Simulation summary

r2SCAN+rVV10 run on a-HfO2 (6.7 OH/nm²), reaction [C2F3O2]* + Hf(NMe2)4 → NMe2* + [C2F3O2]Hf(NMe2)3* (Hf(NMe2)4 = tetrakis(dimethylamido)hafnium) at a full inhibitor layer of CF3COOH (bound by CF3COOH + OH* → C2O2F3* + H2O; 4.2 per nm²), less one molecule per cell,, 1.19 nm² cell (remark: not checked against measurements; in the adsorbed product the ligand only bridges to the surface; one patch of a glass that a learned potential made) finished: reaction energy (from the separated reactants to the adsorbed products) = -0.68 eV
r2SCAN+rVV10 run on bare Mo(110) slab, reaction Mo(CO)6 → Mo(CO)5* + CO* at a full inhibitor layer of C6H6 (bound by C6H6 → C6H5* + ½ H2; 2.6 per nm²), less one molecule per cell,, 1.54 nm² cell (remark: not checked against measurements) finished: reaction energy (from the separated reactants to the adsorbed products) = -4.75 eV
ωB97M-V//r2SCAN+rVV10 run on hydroxylated hexagonal La2O3(0001) surface with 10.0 OH/nm², reaction O-H* + HfCl4 → O-HfCl3* + HCl (first ligand exchange), 1.20 nm² cell (remark: not checked against measurements) finished: reaction energy (from the separated reactants to the separated products, at the best site found) = -2.92 eV
rev-vdW-DF2 run on surface reaction CH3NH2(a) → CH3(a) + NH2(a) over Ni-terminated Ni2Si(100) (δ phase, axes b < a < c) (remark: not checked against measurements) finished: reaction energy (each species adsorbed separately) = -0.12 eV
optB88-vdW//rev-vdW-DF2 run on decomposition of chemisorbed or physisorbed CH3Cl to surface-bound CH3 and Cl on Al/Rh-terminated RhAl(110) (remark: not checked against measurements) finished: reaction energy (each species adsorbed separately) = -1.05 eV
optB88-vdW//rev-vdW-DF2 run on hydrogenation of hfac* by CH3CH2OH* to hfacH* and CH3CH2O* on Ru(0001), Hhfac: hexafluoroacetylacetone (enol), hfac: hexafluoroacetylacetonate (remark: not checked against measurements) finished: reaction energy (each species adsorbed separately) = -0.27 eV
rev-vdW-DF2//r2SCAN+rVV10 run on SiOCH, modeled as methylated amorphous SiO2 with 2.8 Si-CH3 and 1.4 OH per nm², reaction O-H* + SiH3Cl → O-SiH2Cl* + H2, 1.45 nm² cell (remark: not checked against measurements; one patch of a glass that a learned potential made; the slab may have a lower form) finished: reaction energy (from the separated reactants to the adsorbed products) = -1.23 eV, reaction energy (from the separated reactants to the separated products) = -1.14 eV, desorption energy of the gaseous product = 0.09 eV
RPBE//rev-vdW-DF2 run on the reaction SiFN(CH3)2* → SiN(CH3)2* + F* on Si-terminated hexagonal MoSi2(10-11) (remark: not checked against measurements) finished: reaction energy (each species adsorbed separately) = -0.15 eV